zinc-blende cadmium telluride, indium–vacancy complex (InCd–VTe), charge -1, atom: Cd with 1 Cd at 2.78 Å and 3 Te at 2.95 to 3.24 Å, 2.1 Å from the defect by HSE06 ΔSCF on r2SCAN geometries (remark: such values missed their lab check, which had only other elements) → Cd 3d core-level binding energy shift from the defect-free crystal -0.66 eV